Relaxed structures from a DFT study of Ti on Ag's site at the 1/2⟨110⟩ edge dislocation in Ag (Fm-3m)

They can include metastable forms and reference structures, such as a clean host or a free molecule. Learned potentials proposed many of the starting structures, and made any amorphous part.

The defect in the perfect supercell (Ag287Ti), relaxed in PBEsol with the first 48 atoms held:
288
Lattice="22.9323 0 0 11.4661 21.0646 0 0 0 9.93" pbc="T T T"
Ag 5.733 7.022 0
Ag 8.6 7.022 0
Ag 11.466 7.022 0
Ag 14.333 7.022 0
Ag 10.033 2.341 0.828
Ag 18.633 9.362 0.828
Ag 21.499 9.362 0.828
Ag 24.366 9.362 0.828
Ag 21.499 16.384 0.828
Ag 8.6 4.681 1.655
Ag 11.466 4.681 1.655
Ag 20.066 11.703 1.655
Ag 22.932 11.703 1.655
Ag 10.033 0 2.483
Ag 7.166 7.022 2.483
Ag 10.033 7.022 2.483
Ag 12.899 7.022 2.483
Ag 21.499 14.043 2.483
Ag 17.199 9.362 3.31
Ag 20.066 9.362 3.31
Ag 22.932 9.362 3.31
Ag 25.799 9.362 3.31
Ag 10.033 4.681 4.138
Ag 21.499 11.703 4.138
Ag 5.733 7.022 4.965
Ag 8.6 7.022 4.965
Ag 11.466 7.022 4.965
Ag 14.333 7.022 4.965
Ag 10.033 2.341 5.793
Ag 18.633 9.362 5.793
Ag 21.499 9.362 5.793
Ag 24.366 9.362 5.793
Ag 21.499 16.384 5.793
Ag 8.6 4.681 6.62
Ag 11.466 4.681 6.62
Ag 20.066 11.703 6.62
Ag 22.932 11.703 6.62
Ag 10.033 0 7.448
Ag 7.166 7.022 7.448
Ag 10.033 7.022 7.448
Ag 12.899 7.022 7.448
Ag 21.499 14.043 7.448
Ag 17.199 9.362 8.275
Ag 20.066 9.362 8.275
Ag 22.932 9.362 8.275
Ag 25.799 9.362 8.275
Ag 10.033 4.681 9.103
Ag 21.499 11.703 9.103
Ag 2.865 -0.002 0.002
Ag 8.599 0.001 0.001
Ag 11.467 0 0.001
Ag 14.335 -0.002 0
Ag 17.2 7.02 -0.001
Ag 20.066 7.02 0
Ag 22.932 7.02 0.001
Ag 8.602 14.049 0
Ag 11.466 14.048 -0.001
Ag 17.201 14.044 0.001
Ag 20.066 14.043 0
Ag 22.933 14.043 0
Ag 25.799 14.043 0.001
Ag 11.459 21.055 0.001
Ag 28.668 21.062 0.004
Ag 31.54 21.052 0.002
Ag 1.436 2.344 0.831
Ag 4.299 2.339 0.827
Ag 7.165 2.34 0.828
Ag 12.9 2.339 0.829
Ag 15.765 2.339 0.828
Ag 18.629 2.344 0.831
Ag 21.498 2.338 0.828
Ag 7.167 9.364 0.828
Ag 10.033 9.364 0.828
Ag 12.899 9.364 0.827
Ag 15.768 9.36 0.827
Ag 27.231 9.36 0.827
Ag 10.034 16.397 0.814
Ag 12.902 16.384 0.824
Ag 15.765 16.384 0.826
Ag 18.634 16.384 0.828
Ag 24.366 16.384 0.829
Ag 27.235 16.384 0.828
Ag 30.098 16.383 0.825
Ag 11.459 18.725 1.645
Ag 14.332 18.724 1.647
Ag 28.667 18.723 1.647
Ag 31.547 18.722 1.644
Ag 2.869 4.686 1.656
Ag 5.733 4.679 1.655
Ag 14.332 4.679 1.656
Ag 17.195 4.685 1.658
Ag 20.066 4.678 1.656
Ag 22.931 4.678 1.657
Ag 8.601 11.707 1.655
Ag 11.466 11.707 1.655
Ag 14.334 11.702 1.653
Ag 17.199 11.704 1.655
Ag 25.799 11.704 1.655
Ag 28.665 11.702 1.654
Ag 17.198 18.725 1.658
Ag 20.064 18.725 1.655
Ag 22.933 18.724 1.655
Ag 25.801 18.724 1.659
Ag 4.3 0.001 2.482
Ag 7.165 0.001 2.482
Ag 12.9 0 2.483
Ag 15.766 -0.001 2.483
Ag 21.499 0.001 2.488
Ag 4.301 7.024 2.484
Ag 15.764 7.023 2.485
Ag 18.633 7.021 2.483
Ag 21.498 7.023 2.481
Ag 24.365 7.022 2.482
Ag 10.034 14.042 2.486
Ag 12.9 14.045 2.481
Ag 15.765 14.046 2.481
Ag 18.633 14.044 2.482
Ag 24.365 14.044 2.482
Ag 27.233 14.045 2.482
Ag 30.098 14.044 2.482
Ag 12.898 21.062 2.485
Ag 30.102 21.061 2.485
Ag 2.866 2.34 3.309
Ag 5.732 2.341 3.311
Ag 8.599 2.341 3.31
Ag 11.466 2.341 3.31
Ag 14.333 2.339 3.312
Ag 17.2 2.338 3.31
Ag 20.065 2.339 3.312
Ag 22.931 2.338 3.312
Ag 5.734 9.364 3.31
Ag 8.6 9.363 3.309
Ag 11.466 9.363 3.309
Ag 14.332 9.364 3.31
Ag 11.464 16.387 3.304
Ag 14.331 16.386 3.31
Ag 17.199 16.385 3.308
Ag 20.066 16.384 3.311
Ag 22.933 16.383 3.311
Ag 25.799 16.384 3.31
Ag 28.666 16.385 3.311
Ag 31.533 16.386 3.305
Ag 4.3 4.68 4.139
Ag 7.167 4.682 4.138
Ag 12.9 4.682 4.138
Ag 15.767 4.679 4.139
Ag 18.632 4.681 4.138
Ag 21.498 4.686 4.136
Ag 24.364 4.681 4.137
Ag 7.168 11.703 4.138
Ag 10.034 11.698 4.139
Ag 12.9 11.703 4.137
Ag 15.765 11.705 4.136
Ag 18.632 11.702 4.137
Ag 24.365 11.702 4.137
Ag 27.233 11.704 4.136
Ag 12.904 18.725 4.139
Ag 15.763 18.725 4.137
Ag 18.632 18.724 4.137
Ag 21.499 18.724 4.138
Ag 24.366 18.724 4.138
Ag 27.235 18.724 4.138
Ag 30.094 18.724 4.136
Ag 32.965 18.724 4.138
Ag -0.001 -0.002 4.971
Ag 2.866 -0.001 4.964
Ag 5.733 0 4.965
Ag 8.599 0.001 4.965
Ag 11.466 0 4.964
Ag 14.333 -0.001 4.967
Ag 17.201 -0.002 4.966
Ag 17.2 7.02 4.965
Ag 20.066 7.021 4.966
Ag 22.933 7.021 4.966
Ag 25.799 7.021 4.965
Ag 8.601 14.046 4.963
Ag 11.467 14.045 4.963
Ag 14.332 14.046 4.965
Ag 17.199 14.045 4.963
Ag 20.066 14.043 4.965
Ag 22.933 14.043 4.965
Ag 25.799 14.043 4.964
Ag 28.666 14.044 4.966
Ag 31.534 21.062 4.972
Ag 1.434 2.341 5.793
Ag 4.299 2.339 5.793
Ag 7.167 2.34 5.793
Ag 12.899 2.34 5.794
Ag 15.767 2.338 5.794
Ag 18.632 2.339 5.794
Ag 21.498 2.342 5.789
Ag 7.167 9.362 5.793
Ag 10.034 9.361 5.795
Ag 12.899 9.363 5.793
Ag 15.768 9.361 5.79
Ag 27.231 9.36 5.791
Ag 10.033 16.383 5.787
Ag 12.896 16.388 5.79
Ag 15.766 16.384 5.792
Ag 18.632 16.384 5.793
Ag 24.367 16.383 5.793
Ag 27.232 16.383 5.794
Ag 30.1 16.387 5.79
Ag 2.867 4.682 6.621
Ag 5.733 4.68 6.62
Ag 14.333 4.68 6.621
Ag 17.198 4.682 6.622
Ag 20.066 4.677 6.62
Ag 22.931 4.677 6.621
Ag 8.601 11.706 6.618
Ag 11.466 11.706 6.619
Ag 14.337 11.699 6.618
Ag 17.2 11.705 6.619
Ag 25.799 11.705 6.62
Ag 28.663 11.698 6.619
Ag 11.452 18.726 6.631
Ag 14.331 18.726 6.628
Ag 17.197 18.725 6.617
Ag 20.065 18.725 6.621
Ag 22.934 18.724 6.621
Ag 25.8 18.724 6.618
Ag 28.666 18.725 6.628
Ag 31.539 18.724 6.63
Ag 4.297 0 7.448
Ag 7.166 0 7.447
Ag 12.898 0 7.448
Ag 15.767 0 7.449
Ag 4.301 7.024 7.448
Ag 15.764 7.024 7.448
Ag 18.633 7.02 7.448
Ag 21.499 7.02 7.447
Ag 24.365 7.019 7.448
Ag 10.034 14.046 7.448
Ag 12.903 14.04 7.444
Ag 15.767 14.045 7.447
Ag 18.632 14.045 7.447
Ag 24.366 14.045 7.448
Ag 27.233 14.045 7.449
Ag 30.096 14.04 7.444
Ag 1.434 0.001 7.45
Ag 18.63 0 7.451
Ag 32.964 21.052 7.462
Ag 2.866 2.34 8.277
Ag 5.733 2.341 8.275
Ag 8.599 2.341 8.276
Ag 11.466 2.341 8.276
Ag 14.332 2.34 8.275
Ag 17.199 2.341 8.278
Ag 20.067 2.336 8.276
Ag 22.93 2.336 8.275
Ag 5.735 9.365 8.276
Ag 8.6 9.364 8.274
Ag 11.466 9.364 8.275
Ag 14.332 9.365 8.276
Ag 11.458 16.397 8.274
Ag 14.33 16.387 8.271
Ag 17.198 16.386 8.276
Ag 20.065 16.384 8.275
Ag 22.933 16.383 8.275
Ag 25.8 16.384 8.278
Ag 28.667 16.386 8.273
Ag 31.539 16.393 8.274
Ag 4.301 4.683 9.102
Ag 7.167 4.681 9.102
Ag 12.899 4.681 9.103
Ag 15.764 4.682 9.104
Ag 18.633 4.677 9.104
Ag 21.499 4.681 9.103
Ag 24.364 4.677 9.102
Ag 7.168 11.707 9.103
Ag 10.033 11.703 9.102
Ag 12.899 11.707 9.102
Ag 15.768 11.702 9.101
Ag 18.633 11.703 9.102
Ag 24.365 11.703 9.103
Ag 27.231 11.702 9.103
Ag 12.882 18.726 9.103
Ag 15.773 18.725 9.103
Ag 18.635 18.725 9.102
Ag 21.499 18.724 9.103
Ag 24.363 18.724 9.104
Ag 27.225 18.724 9.103
Ag 30.116 18.723 9.102
Ti 32.965 18.724 9.103
Ag 5.732 0 9.928
Ag 25.797 7.02 9.929
Ag 14.333 14.044 9.928
Ag 28.666 14.044 9.929
